DFT results

r²SCAN+rVV10 predicts that a t-ZrO2 (101) slab in vacuum (P42/nmc, 5 cation layers) (indexing cell 3.6 Å × 3.6 Å × 5.2 Å, O-to-NH substitution density of 4 per 45 Å² per side) (remark: not checked against measurements; sensitive to the arrangement of H) has an effective coordination number in cation layer 1 (counted from the face with the higher vacuum level) of 5.8, an effective coordination number in cation layer 2 (counted from the face with the higher vacuum level) of 6.3, an effective coordination number in cation layer 3 (counted from the face with the higher vacuum level) of 6.3, an effective coordination number in cation layer 4 (counted from the face with the higher vacuum level) of 6.2 and an effective coordination number in cation layer 5 (counted from the face with the higher vacuum level) of 5.8. r²SCAN+rVV10 predicts that a polar o-phase (Pca21) Hf0.5Zr0.5O2 (011) film with 8 layers of metal ions and vacuum on both sides ([001] polar axis, layer-by-layer Hf/Zr ordering, peroxide-type O adsorption on both faces (3 added O per face per 37 Å²)) (remark: not checked against measurements) has an effective coordination number in cation layer 1 (counted from the polarization's positive face) of 6.6, an effective coordination number in cation layer 2 (counted from the polarization's positive face) of 7.0, an effective coordination number in cation layer 3 (counted from the polarization's positive face) of 6.2, an effective coordination number in cation layer 4 (counted from the polarization's positive face) of 6.5, an effective coordination number in cation layer 5 (counted from the polarization's positive face) of 6.3 and an effective coordination number in cation layer 6 (counted from the polarization's positive face) of 6.4.